{"compound": "amorphous indium gallium oxide with an atomic In:Ga ratio of 2:1", "system": "Ga atom (bonded to 5 O; 2.46 Å from the defect) at an O vacancy holding one H (charge +1; as H on metal; the missing O was bonded to 2 In and 2 Ga; nearest metals Ga at 2.0 Å, In at 2.0 Å, In at 2.2 Å, Ga at 2.5 Å and Ga at 3.7 Å)", "method": "r²SCAN", "remark": "such values missed their lab check; a learned potential made the glass", "⁷¹Ga quadrupolar coupling constant C_Q [MHz]": 18.6, "electric field gradient asymmetry parameter": 0.31}
{"compound": "amorphous multicomponent oxide with In, Ga and Zn cations in a mole ratio of 2:3:1", "system": "Ga atom (bonded to 4 O; 3.80 Å from the defect) at an O vacancy (charge +2; the missing O was bonded to 4 In; nearest metals In at 2.0 Å, In at 2.3 Å, In at 2.3 Å, In at 2.4 Å and Ga at 3.8 Å)", "method": "HSE06 on r2SCAN geometries", "remark": "such values missed their lab check; a learned potential made the glass; includes a lasting rearrangement of the glass", "⁷¹Ga quadrupolar coupling constant C_Q [MHz]": -11.0}
{"compound": "amorphous multicomponent oxide with In, Ga and Zn cations in a mole ratio of 1:4:1", "system": "Ga atom (bonded to 4 O at 1.84 to 1.91 Å), pristine, quenched model 5", "method": "r²SCAN", "remark": "such values missed their lab check; a learned potential made the glass", "⁷¹Ga quadrupolar coupling constant C_Q [MHz]": -14.4, "electric field gradient asymmetry parameter": 0.34}
{"compound": "amorphous Ga2O3 (a-Ga2O3)", "system": "Ga atom (bonded to 5 O; 3.41 Å from the defect) at interstitial H (charge -1; as H on metal; nearest metals Ga at 1.5 Å, Ga at 2.6 Å, Ga at 3.4 Å, Ga at 3.4 Å and Ga at 3.5 Å)", "method": "HSE06 on r2SCAN geometries", "remark": "such values missed their lab check; a learned potential made the glass; usually not the lowest form at this charge", "⁷¹Ga quadrupolar coupling constant C_Q [MHz]": -20.5}
{"compound": "amorphous multicomponent oxide with In, Ga and Zn cations in a mole ratio of 1:3:2", "system": "Ga atom (bonded to 5 O at 1.86 to 2.00 Å), pristine, quenched model 6", "method": "r²SCAN", "remark": "such values missed their lab check; a learned potential made the glass", "⁷¹Ga quadrupolar coupling constant C_Q [MHz]": -12.6, "electric field gradient asymmetry parameter": 0.29}
{"compound": "amorphous multicomponent oxide with In, Ga and Zn cations in a mole ratio of 3:2:1", "system": "Ga atom (bonded to 5 O; 3.77 Å from the defect) at interstitial H (charge -1; as H on metal; nearest metals In at 1.8 Å, Ga at 2.5 Å, Zn at 2.7 Å, In at 3.0 Å and Ga at 3.1 Å)", "method": "r²SCAN", "remark": "such values missed their lab check; a learned potential made the glass; usually not the lowest form at this charge", "⁷¹Ga quadrupolar coupling constant C_Q [MHz]": -18.6, "electric field gradient asymmetry parameter": 0.25}
{"compound": "amorphous indium gallium oxide with an atomic In:Ga ratio of 1:2", "system": "Ga atom (bonded to 5 O at 1.86 to 2.02 Å), pristine, quenched model 3", "method": "r²SCAN", "remark": "such values missed their lab check; a learned potential made the glass", "⁷¹Ga quadrupolar coupling constant C_Q [MHz]": 26.3, "electric field gradient asymmetry parameter": 0.78}
{"compound": "amorphous indium gallium oxide with an atomic In:Ga ratio of 1:5", "system": "Ga atom (bonded to 4 O; 3.59 Å from the defect) (the lower in coupling of 2 such) at an O vacancy holding one H (charge +1; as H on metal; the missing O was bonded to 3 Ga; nearest metals Ga at 1.9 Å, Ga at 2.1 Å, Ga at 2.4 Å, Ga at 3.4 Å and Ga at 3.6 Å)", "method": "LAK on r2SCAN geometries", "remark": "such values missed their lab check; a learned potential made the glass; includes a lasting rearrangement of the glass; the sign means little, as η is near 1", "⁷¹Ga quadrupolar coupling constant C_Q [MHz]": 19.2}